Calculated properties

r2SCAN gives Ti₆GaAl [P6̄m2] a minimum Ti–Ti interatomic distance of 2.79 Å, a shortest Ti–Ga distance of 2.82 Å and a shortest Ti–Al distance of 2.83 Å. r2SCAN predicts that Y3Co2Sn4 [C2/m] has a shortest Co–Sn distance of 2.56 Å, a shortest Y–Co distance of 2.92 Å and a shortest Y–Sn distance of 3.12 Å. r2SCAN predicts that La₂Pd₄AgP₃ [P4̄m2] has a shortest Pd–P distance of 2.33 Å, a shortest Pd–Ag distance of 2.58 Å and a shortest La–P distance of 3.24 Å. r2SCAN predicts that ZrNb₅C₆ [C2/m] has a shortest Nb–C distance of 2.23 Å and a shortest Zr–C distance of 2.28 Å. r2SCAN gives Mg₂GeO₄ [Fddd] a shortest Ge–O distance of 1.75 Å and a shortest Mg–O distance of 2.00 Å. r2SCAN predicts that KBiF6 [P42/mcm] has a shortest Bi–F distance of 2.00 Å and a shortest K–F distance of 2.59 Å. r2SCAN+rVV10 gives KH3Se2O6 [Pbcn] a shortest H–O distance of 1.01 Å, a shortest Se–O distance of 1.67 Å and a shortest K–O distance of 2.69 Å. r2SCAN+rVV10 predicts that vacancy-ordered double perovskite Cs2HfBr6 [Fm-3m] has a shortest Hf–Br distance of 2.61 Å and a shortest Cs–Br distance of 3.81 Å.